| compound | space group | system | theory | remark | result |
|---|---|---|---|---|---|
| rutile SnO2 | P42/mnm | F on O's site next to N on O's site, charge 0, atom: N with 3 Sn at 2.00 to 2.03 Å, part of the defect | r²SCAN ΔSCF | such values missed their lab check | core-level N 1s binding-energy shift (relative to N on O's site at charge -1) 0.78 eV; initial-state part of the N 1s shift (relative to N on O's site at charge -1) 0.76 eV; final-state (screening) part of the N 1s shift (relative to N on O's site at charge -1) 0.02 eV |
| gas-phase dissociative electron attachment e⁻ + MoEtCl3 → MoCl3⁻ + C2H5 | - | - | ωB97M-V//ωB97X-D3(BJ) | not checked against measurements | thermochemical threshold energy at 0 K -0.39 eV |
| TiN | - | H_i, in the lowest form on its migration path | PBEsol | a rival form or path lies close; not checked against measurements | isotropic principal value of the elastic dipole (positive if it expands the crystal) 4.9 eV |
| bare Ir(111) slab | - | P atom (in PH2; bonded to 2 H, and to 2 Ir of the surface) of reacted PH3 (split into PH2 (on Ir) and H (on Ir)), coverage 0.98 per nm² | PBEsol ΔSCF on r²SCAN+rVV10 geometries | its lab check passed, but had no case like this; other products may be lower | core-level P 2p3/2 binding energy (from the Fermi level, calibrated to one measured line) 129.96 eV |
| isolated P⁰–Kr⁰ atom pair | - | lowest electronic state found, relative to the separate atoms | scalar-relativistic Hartree-Fock | not checked against measurements | interaction energy (0.2 Å apart) 10141.5 eV; interaction energy (0.25 Å apart) 6264.6 eV; interaction energy (0.3 Å apart) 4071.7 eV; interaction energy (0.35 Å apart) 2788.1 eV; interaction energy (0.4 Å apart) 2001.1 eV; interaction energy (0.45 Å apart) 1487.9 eV |
| gas-phase protolysis Ni(CH2CHCH2)Cp + HCOOH → Ni(HCOO)Cp + CH3CHCH2 | - | - | ωB97M-V//ωB97X-D3(BJ) | this method missed its lab check on activation energies | activation enthalpy at 298 K (from separated reactants, triplet path) 29.8 kJ/mol |
| dissociation of adsorbed N(CH3)3 into adsorbed CH3N(CH2)CH3 and H on Rh(111) | - | - | rev-vdW-DF2 | not checked against measurements | reaction energy (each species adsorbed separately) -0.17 eV |
| oxygen vacancy in 1:3:6 amorphous In-Ga-Zn oxide (In:Ga:Zn cation ratio) | - | mean over samples, Fermi level at the conduction band minimum, against ½O2 | r2SCAN | a learned potential made the glass; not checked against measurements | formation energy at the most stable site (charge +2) 2.37 eV; formation energy at the most stable site (charge 0) 2.77 eV |
| one Cu atom on free-standing monolayer 1H-WS2 with two neighbouring S vacancies in the upper face | - | at the transition state for passing through | r²SCAN+rVV10 | - | height above the sheet's mid-plane -0.21 Å; Bader charge of Cu 0.00 e; Hirshfeld moment of Cu 0.12 μB; net spin moment 1 μB; shortest Cu-S distance 2.19 Å; shortest Cu-W distance 2.33 Å |
| α-Ti | No. 194 | In_Ti-v_Ti pair, in the lowest form on its migration path | r2SCAN | a rival form or path lies close; the same calculation in PBEsol missed its lab check | relaxation volume -1.9 Å³ |
| adatom-bearing Ru(0001) | - | reaction Ru(CO)3* + CO(g) → Ru(CO)4* at the added Ru atom (originally bonded to 3 Ru), 1.57 nm² cell | rev-vdW-DF2//r²SCAN+rVV10 | not checked against measurements; a state may be metastable; its electronic state is in doubt | reaction energy of the ligand's uptake -1.67 eV |
| Pca2_1 HfO2 (111) slab in vacuum (2 cation layers) | - | polar axis c, bare | LDA on r²SCAN+rVV10 geometries | not checked against measurements | energy of the crystal that it was cut from relative to the bulk monoclinic (P21/c) phase 48.6 meV per cation; vacuum level at the polarization's positive face minus that at its negative face -0.76 eV |
| bare C54-TiSi2(001) | - | intact adsorbed EtCOOH, coverage 0.64 per nm² | r²SCAN on r²SCAN+rVV10 geometries | the thin slab distorts; the surface is metastable, as it has a lower form; a bond of the surface opens | work function with the adsorbate 3.42 eV |
| H adatom on free-standing monolayer GaTe | - | - | dielectric-dependent range-separated hybrid r²SCAN | - | most stable charge with Fermi level in mid gap 1 e; highest stable charge 1 e; lowest stable charge -1 e |
| Ge | No. 227 | B substituting for Ge at an intrinsic stacking fault (ISF) on (111), charge -1 | r²SCAN (VASP) | - | Bader charge of B (on the site nearest the fault plane) -0.3 e; shortest B-Ge distance (on the site nearest the fault plane) 2.152 Å; displacement of B off its site (on the site nearest the fault plane) 0.01 Å; Bader charge of B (far from the fault) -0.3 e; shortest B-Ge distance (far from the fault) 2.155 Å; displacement of B off its site (far from the fault) 0.00 Å |
| ZnCl2 adsorbed on hydroxylated β-Ga2O3(010) with 5.8 terminal OH and 5.8 bridging OH per nm² | - | coverage 0.73 per nm², intact | r²SCAN+rVV10 | partly dissociated, with a bond stretched by over 18% | deformation energy of the surface 1.63 eV; deformation energy of the adsorbate 1.96 eV; interaction energy of the deformed adsorbate and surface -5.61 eV; nonlocal dispersion term of the adsorption energy -0.33 eV; zero-point energy change on adsorption 0.02 eV; highest harmonic wavenumber of the adsorbate 367 cm-1 |
| gas-phase ion-pair formation e⁻ + n-C4F9 → CF3CF2CF2CF⁺ (rearranged) + F⁻ + e⁻ | - | parent molecule: nonafluorobutyl radical | ωB97M-V//ωB97X-D3(BJ) | not checked against measurements | thermochemical threshold energy at 0 K 10.82 eV |
| aqueous cleavage of the Si-O bond of Si(OH)F2-OSiH3 (a cluster model of SiO2) by water (helped by acetic acid) | - | 3 further explicit waters, etchant at 1 mol/L, associative path | ωB97M-V/C-PCM//B3LYP-D4 | this method missed its lab check | Gibbs energy barrier at 25 °C (largest rise from the reactants or any minimum reached first) 47.5 kJ/mol; log10 of the Eyring rate per bond in s⁻¹ (25 °C, 1 mol/L of etchant) 4.5 |
| Σ5 (740)/(810)[001] asymmetric tilt grain boundary in diamond-cubic Si | - | - | r2SCAN | from thin grains and few k-points, so it can be tenths of an eV off | highest occupied level relative to the bulk valence band maximum -0.12 eV; lowest empty level relative to the bulk conduction band minimum 0.15 eV |
| one Hf atom on free-standing monolayer 1H-MoS2 with a vacancy of one Mo and three of its S neighbours (cut from the upper face) | - | - | rev-vdW-DF2 on r²SCAN+rVV10 geometries | the same calculation in r2SCAN+rVV10 missed its lab check | binding energy (at its deepest site, against the free atom, positive if bound) 8.42 eV; energy relative to an adatom on the pristine sheet (at its deepest site) -5.80 eV |
| substrate-free alpha-Al2O3 film (R-3c corundum) with (10-10) orientation and 12 layers of cations | - | indexed on a 4.8 × 4.8 × 13.0 Å cell, with 2 × (O replaced by 2 F) on each face per 62 Å² cell | r²SCAN+rVV10 | not checked against measurements | change from the bulk in the spacing between cation layers 1 and 2 (counted from the face with the higher vacuum level) 9.0 %; change from the bulk in the spacing between cation layers 2 and 3 (counted from the face with the higher vacuum level) 0.4 %; change from the bulk in the spacing between cation layers 3 and 4 (counted from the face with the higher vacuum level) -1.2 %; change from the bulk in the spacing between cation layers 4 and 5 (counted from the face with the higher vacuum level) 0.7 %; change from the bulk in the spacing between cation layers 5 and 6 (counted from the face with the higher vacuum level) -0.4 %; change from the bulk in the spacing between cation layers 6 and 7 (counted from the face with the higher vacuum level) 0.4 % |
| clean Si(001)-2×1, with its top layer of Ge | - | reaction SiH2Cl2(g) → SiHCl2* + H* (dissociative adsorption) at the two atoms of one dimer (bare Ge and bare Ge), 2.36 nm² cell | RPBE//r²SCAN+rVV10 | not checked against measurements | adsorption energy before reaction (negative if bound) 0.16 eV; reaction energy (from the separated reactants to the product) -0.78 eV |
| NiSi | Pnma | MnP-type structure, axes b < a < c, in shear on (010) along [100], other stresses relaxed | r2SCAN | - | lowest phonon frequency (over a small supercell's wavevectors without the translations, negative if imaginary, at 14% shear strain) 3.77 THz |
| Co–OH bond cleavage in gas-phase Co(OH) | - | - | B2GP-PLYP-D3(BJ)//ωB97X-D3(BJ) | not checked against measurements | bond dissociation energy at 0 K 3.15 eV |